| crystal | space group | system | theory | remark | result |
|---|---|---|---|---|---|
| SrAl2S4 | I422 | - | PBEsol+SOC | - | formation energy per atom -1.5 eV per atom |
| KNa2P | Fm-3m | - | GGA-PBEsol | - | compression modulus 25 GPa |
| SrCO3 (strontium carbonate) | R3m | uniaxial [0001] strain of +1.5%, laterally clamped | BEEF-vdW | - | strain energy per atom 0.213 meV atom⁻¹; uniaxial normal stress (compression negative) 0.725 GPa |
| YBr2Cl | P1 | - | PET-OMat-S+D3(BJ) (machine-learned potential) | - | formation energy per atom -2.3 eV per atom |
| Sn3Si7 | I-4m2 | +3% uniaxial strain along [110] | HSE | - | atomic volume 24 Å3/atom |
| La6Sn2ON | Fm-3m | - | HSE | - | computed bandgap energy 0.0 eV |
| In3Ga2Al2As7 (indium gallium aluminum arsenide) | I-4m2 | - | PET-OMAD-S (machine-learned potential) | - | lowest Γ-point phonon frequency excluding acoustic modes (imaginary reported as negative) 37.28 1/cm |
| In2PbBr2I2 | C2/m | +2.4% biaxial strain in the (100) plane, other dimensions held | GGA-PBEsol | without LO-TO splitting | highest Γ-point phonon frequency 110 1/cm |
| BaSr2CaSe4 | Cmmm | -1.5% biaxial strain in the (010) plane | r²SCAN | - | largest Sr–ligand distance in the first coordination shell 3.162 Å; perpendicular strain ε_⊥ along the (010) normal 0.509 % |
| Mg2SiGeSe6 | R3 | - | r2SCAN+D3(BJ) | - | harmonic mean of the directional hole effective masses 0.521 m_0 |
| Ba3Ca2Bi2O2 | P-4m2 | - | r²SCAN | - | lowest Γ-point phonon frequency excluding acoustic modes (imaginary reported as negative) -199.1 1/cm |
| BaTa2As2O11 | R-3m | - | SG4 | - | average high-frequency dielectric constant 3.885; zero-frequency electronic refractive index (directional average) 1.971; n_e − n_o -0.106 |